Simulation summary

[HSE06] Cu5Co in P4/mmm, uniaxial strain ε = +2.25% along [001]: density of states within about 0.2 eV of the Fermi energy = 0.316 states/eV per atom, spin polarisation near the Fermi level = -21.94 %, maximum site-projected spin moment = 2.307 Bohr magnetons, energy difference ΔE with respect to the unstrained lattice = 2.402 meV per atom, uniaxial stress (tension positive) = 2.768 GPa
[PBEsol] PdSr3Ba in Pm-3m: bulk resistivity at room temperature = 28 micro-ohm cm
[HSE06+BSE] SeS (selenium monosulfide) in P1: lowest direct exciton binding energy = 0.494 eV, EX (lowest bright state) = 2.486 eV
[WC] ZrAg2P2 in P-3m1: frequency of the lowest Γ-point optical mode (negative values denote imaginary frequencies) = 100.3 cm-1
[PBEsol+SOC] Mn2Fr2BrCl5 in Amm2 (remark: not the ground state): maximum site-projected spin moment = 4.420 Bohr magnetons, maximum absolute m_orb over all atomic sites = 0.005 Bohr magnetons
[PBEsol] Pb2Ag4S2Te3Se in P1: frequency of the lowest Γ-point optical mode (negative values denote imaginary frequencies) = 19.65 cm-1
[r2SCAN] RhPtB2 in I-4m2, P = 1.5 GPa: density of states within about 0.2 eV of the Fermi energy = 0.446 states/eV per atom, average electron speed at the Fermi level = 5.079 10⁵ m/s
[r2SCAN] W3Ru in Pm-3n: density of states within about 0.2 eV of the Fermi energy = 0.992 states/eV per atom
[GLLB-SC] YAl2N3 in Cmc21, on the lattice of InAl2N3: theoretical Eg^dir = 5.126 eV
[optB86b-vdW] SrBaF2 in R-3m: density of states within about 0.2 eV of the Fermi energy = 0.288 states/eV per atom, average electron speed at the Fermi level = 2.555 10⁵ m/s
[optPBE-vdW] TeSe2 in C2, uniaxial strain ε = +1.6% along [010] (remark: doubtful: it relaxed to a cell whose proportions differ from the given one's by over 8%): frequency of the lowest Γ-point optical mode (negative values denote imaginary frequencies) = 97.75 cm-1
[mBEEF] Bi4Mg5Ca in P-3m1: ΔEf = -0.4 eV atom⁻¹
[HSEsol] VGeSb in I4mm, in the VGeAs lattice: density of states within about 0.2 eV of the Fermi energy = 0.125 states/eV per atom
[PBEsol] Na2RbKS2 in P4mm: static relative permittivity = 9
[HSE06] CdZnS2 in I-42d: theoretical E_gap = 2.6 eV
[r2SCAN] BaAsBS4 in C2/m: mean As-site bond distance (CN = 3) = 2.304 Å
[PET-MAD-S 1.6+D3(BJ) (machine-learned potential)] AgNCO in P21/m, under biaxial strain of +2% in the (001) plane: energy difference ΔE with respect to the unstrained lattice = 1.063 meV per atom, mean in-plane stress σ∥ (positive = tensile) = 0.598 GPa
[PBEsol] SnIrNiTi in I-4m2 (remark: doubtful: the average over energy may be far from the value at the Fermi level itself, and can even change the other way): density of states within about 0.2 eV of the Fermi energy = 0.600 states/eV per atom, average electron speed at the Fermi level = 1.561 10⁵ m/s, spin polarisation near the Fermi level = 5.70 %
[SevenNet-l3i5 (machine-learned potential)] AuAsO2 in P21/m, under biaxial strain of -1.6% in the (001) plane (remark: doubtful: it relaxed to a cell whose proportions differ from the given one's by over 8%): energy difference ΔE with respect to the unstrained lattice = 1.523 meV per atom, mean in-plane stress σ∥ (positive = tensile) = -0.891 GPa
[optB86b-vdW] Pt2SSe2Te in P3m1: volume = 22 Å³/atom
[PBEsol] Hg2Li2PSb in R3m, -1.5% strain along [1-100], no Poisson relaxation (remark: without LO-TO splitting): highest Γ-point phonon frequency = 307 cm-1
[MS2] Sn3Ni2 in P63/mmc: density of states within about 0.2 eV of the Fermi energy = 0.319 states/eV per atom
[PET-MAD-S 1.6 (machine-learned potential)] ZrLiCsF6 in P312: volume = 18 Å³/atom
[PBEsol] Pt3Hf5 in P-4m2, in the Ti5Pt3 lattice: frequency of the lowest Γ-point optical mode (negative values denote imaginary frequencies) = 99.37 cm-1